HSE06 on r2SCAN geometries predicts that an O atom (neighbours Ga at 1.84 Å (which has 4 O), Ga at 1.84 Å (3 O), In at 2.19 Å (6 O); 2.59 Å from the defect) at an O vacancy (charge +1; the missing O was bonded to 3 Ga; nearest metals Ga at 1.7 Å, Ga at 1.8 Å, Ga at 2.3 Å, Ga at 2.7 Å and Ga at 3.4 Å) in a-InGaO (In:Ga = 1:5) (remark: a learned potential made the glass; the structure isn't a minimum in HSE06; this form is never the stable one in HSE06) has a net s spin on the atom (in its PAW sphere) of 0.006 electrons and a net p spin on the atom (in its PAW sphere) of 0.056 electrons.
DFT-HSE06 gives O vacancy in amorphous Ga–Zn–O with a cation ratio Ga:Zn of 1:2 (156-atom sample no. 1) (remark: a learned potential made the glass; not checked against measurements) a long-range migration barrier from the deepest site (charge +2) of 1.52 eV.
DFT-PBEsol gives rutile-structured TiO$_2$ with Ti-site co-substitution of 1 Be and 2 Ta per 16-f.u. supercell (lowest arrangement found, stress-free, space group Cm, the ideal rutile cell's axes a ≤ b) (remark: not checked against measurements; the rutile cell is partly reconstructed; the rutile cell can't hold a distortion that may lower it; undoped rutile TiO2 comes out much too soft; includes local shifts around the defects) a mean polar displacement of Ti along a of 0.016 Å, a mean polar displacement of Ti along b of 0.001 Å and a mean polar displacement of Ti along c of 0.000 Å.
optB88-vdW//rev-vdW-DF2 gives the reaction Rh(hfac)(CO)2(g) + 15/2 H2O2(g) → Rh(s) + 2 CF2O(g) + 5 CO2(g) + 7 H2O(g) + 2 HF(g) (hfac: hexafluoroacetylacetonate) (remark: this method missed its lab check, putting depositions too far uphill) an electronic reaction energy of -24.32 eV, a reaction free energy with each gas at 1 bar (200 °C) of -29.60 eV, a reaction free energy with each gas at 1 bar (300 °C) of -30.63 eV and a reaction free energy with each gas at 1 bar (400 °C) of -31.64 eV.